Compound, Space group, Method, Result
Pd₃AuB, C2/m, r2SCAN meta-GGA, imaginary dielectric function ε2 (interband only) at 0.5 eV 57; imaginary dielectric function ε2 (interband only) at 0.75 eV 42; imaginary dielectric function ε2 (interband only) at 1 eV 28; imaginary dielectric function ε2 (interband only) at 1.25 eV 20; imaginary dielectric function ε2 (interband only) at 1.5 eV 17; imaginary dielectric function ε2 (interband only) at 2 eV 13
SrCu₅, F4̄3m, r2SCAN meta-GGA, imaginary dielectric function ε2 (interband only) at 3 eV 8.5; imaginary dielectric function ε2 (interband only) at 5 eV 5.2
Pd₄Pt₄Al, I4/mmm, r2SCAN meta-GGA, imaginary dielectric function ε2 (interband only) at 3 eV 11; imaginary dielectric function ε2 (interband only) at 5 eV 4.9
Y3Mg3CuAuZn, P-6, r2SCAN meta-GGA, imaginary dielectric function ε2 (interband only) at 3 eV 7.8; imaginary dielectric function ε2 (interband only) at 5 eV 6.7
CoNiP₆, C2/m, r2SCAN meta-GGA, imaginary dielectric function ε2 (interband only) at 0.5 eV 27; imaginary dielectric function ε2 (interband only) at 0.75 eV 11; imaginary dielectric function ε2 (interband only) at 1 eV 8.0; imaginary dielectric function ε2 (interband only) at 1.25 eV 6.8; imaginary dielectric function ε2 (interband only) at 1.5 eV 6.5; imaginary dielectric function ε2 (interband only) at 2 eV 11
Y6Ge2SiSe3, C2/m, r2SCAN+rVV10, imaginary dielectric function ε2 (interband only) at 0.5 eV 15; imaginary dielectric function ε2 (interband only) at 0.75 eV 13; imaginary dielectric function ε2 (interband only) at 1 eV 13; imaginary dielectric function ε2 (interband only) at 1.25 eV 13; imaginary dielectric function ε2 (interband only) at 1.5 eV 13; imaginary dielectric function ε2 (interband only) at 2 eV 10
Sc₂Pd₃Sn₂, R3m, r2SCAN meta-GGA, imaginary dielectric function ε2 (interband only) at 3 eV 12; imaginary dielectric function ε2 (interband only) at 5 eV 10
LaAg₆Sn₆, Immm, r2SCAN meta-GGA, imaginary dielectric function ε2 (interband only) at 3 eV 14; imaginary dielectric function ε2 (interband only) at 5 eV 4.3
La₃Pd₂Cu, P4/mmm, r2SCAN meta-GGA, imaginary dielectric function ε2 (interband only) at 0.5 eV 78; imaginary dielectric function ε2 (interband only) at 0.75 eV 23; imaginary dielectric function ε2 (interband only) at 1 eV 11; imaginary dielectric function ε2 (interband only) at 1.25 eV 7.3; imaginary dielectric function ε2 (interband only) at 1.5 eV 9.0; imaginary dielectric function ε2 (interband only) at 2 eV 16
SrLaAgAu, Amm2, r2SCAN meta-GGA, imaginary dielectric function ε2 (interband only) at 3 eV 6.3; imaginary dielectric function ε2 (interband only) at 5 eV 5.3
Sr2Pt3Ge, R-3m, r2SCAN meta-GGA, imaginary dielectric function ε2 (interband only) at 3 eV 8.5; imaginary dielectric function ε2 (interband only) at 5 eV 5.4
TiVCAs, P6̄m2, r2SCAN meta-GGA, imaginary dielectric function ε2 (interband only) at 3 eV 13; imaginary dielectric function ε2 (interband only) at 5 eV 12
TiZn₃, P6₃/mmc, r2SCAN meta-GGA, imaginary dielectric function ε2 (interband only) at 0.5 eV 35; imaginary dielectric function ε2 (interband only) at 0.75 eV 43; imaginary dielectric function ε2 (interband only) at 1 eV 33; imaginary dielectric function ε2 (interband only) at 1.25 eV 28; imaginary dielectric function ε2 (interband only) at 1.5 eV 25; imaginary dielectric function ε2 (interband only) at 2 eV 15
Pt₆Zn₅Ge, Immm, r2SCAN meta-GGA, imaginary dielectric function ε2 (interband only) at 3 eV 10; imaginary dielectric function ε2 (interband only) at 5 eV 6.9
AgPtAuO₄, Imma, r2SCAN meta-GGA, imaginary dielectric function ε2 (interband only) at 0.5 eV 7.3; imaginary dielectric function ε2 (interband only) at 0.75 eV 6.2; imaginary dielectric function ε2 (interband only) at 1 eV 4.6; imaginary dielectric function ε2 (interband only) at 1.25 eV 3.8; imaginary dielectric function ε2 (interband only) at 1.5 eV 6.7; imaginary dielectric function ε2 (interband only) at 2 eV 4.4
LaNiP₂, I4̄m2, r2SCAN meta-GGA, imaginary dielectric function ε2 (interband only) at 0.5 eV 34; imaginary dielectric function ε2 (interband only) at 0.75 eV 28; imaginary dielectric function ε2 (interband only) at 1 eV 12; imaginary dielectric function ε2 (interband only) at 1.25 eV 9.5; imaginary dielectric function ε2 (interband only) at 1.5 eV 10; imaginary dielectric function ε2 (interband only) at 2 eV 12
CaPdGa4, Cmcm, r2SCAN meta-GGA, imaginary dielectric function ε2 (interband only) at 0.5 eV 92; imaginary dielectric function ε2 (interband only) at 0.75 eV 62; imaginary dielectric function ε2 (interband only) at 1 eV 44; imaginary dielectric function ε2 (interband only) at 1.25 eV 34; imaginary dielectric function ε2 (interband only) at 1.5 eV 37; imaginary dielectric function ε2 (interband only) at 2 eV 24
AuNb₂S₄, P3m1, r2SCAN+rVV10, imaginary dielectric function ε2 (interband only) at 0.5 eV 0.05; imaginary dielectric function ε2 (interband only) at 0.75 eV 0.00; imaginary dielectric function ε2 (interband only) at 1 eV 1.0; imaginary dielectric function ε2 (interband only) at 1.25 eV 5.5; imaginary dielectric function ε2 (interband only) at 1.5 eV 5.2; imaginary dielectric function ε2 (interband only) at 2 eV 4.4
Rh₃Ir₂Zn, P4/mmm, r2SCAN meta-GGA, imaginary dielectric function ε2 (interband only) at 0.5 eV 176; imaginary dielectric function ε2 (interband only) at 0.75 eV 97; imaginary dielectric function ε2 (interband only) at 1 eV 68; imaginary dielectric function ε2 (interband only) at 1.25 eV 52; imaginary dielectric function ε2 (interband only) at 1.5 eV 45; imaginary dielectric function ε2 (interband only) at 2 eV 40
CsCuZrTeS₂, Cmcm, r2SCAN+rVV10, imaginary dielectric function ε2 (interband only) at 0.5 eV 0.60; imaginary dielectric function ε2 (interband only) at 0.75 eV 0.74; imaginary dielectric function ε2 (interband only) at 1 eV 1.7; imaginary dielectric function ε2 (interband only) at 1.25 eV 1.5; imaginary dielectric function ε2 (interband only) at 1.5 eV 1.9; imaginary dielectric function ε2 (interband only) at 2 eV 7.6
Pd2Te, Pnma, r2SCAN meta-GGA, imaginary dielectric function ε2 (interband only) at 0.5 eV 73; imaginary dielectric function ε2 (interband only) at 0.75 eV 47; imaginary dielectric function ε2 (interband only) at 1 eV 35; imaginary dielectric function ε2 (interband only) at 1.25 eV 27; imaginary dielectric function ε2 (interband only) at 1.5 eV 20; imaginary dielectric function ε2 (interband only) at 2 eV 12
LiSr₃Cd, Cmcm, r2SCAN meta-GGA, imaginary dielectric function ε2 (interband only) at 0.5 eV 58; imaginary dielectric function ε2 (interband only) at 0.75 eV 23; imaginary dielectric function ε2 (interband only) at 1 eV 15; imaginary dielectric function ε2 (interband only) at 1.25 eV 13; imaginary dielectric function ε2 (interband only) at 1.5 eV 10; imaginary dielectric function ε2 (interband only) at 2 eV 4.2
Sc₃PtGe₃, C2/m, r2SCAN meta-GGA, imaginary dielectric function ε2 (interband only) at 0.5 eV 60; imaginary dielectric function ε2 (interband only) at 0.75 eV 46; imaginary dielectric function ε2 (interband only) at 1 eV 30; imaginary dielectric function ε2 (interband only) at 1.25 eV 15; imaginary dielectric function ε2 (interband only) at 1.5 eV 16; imaginary dielectric function ε2 (interband only) at 2 eV 14
Ag2Zn7Ga2, C2/m, r2SCAN meta-GGA, imaginary dielectric function ε2 (interband only) at 3 eV 13; imaginary dielectric function ε2 (interband only) at 5 eV 2.3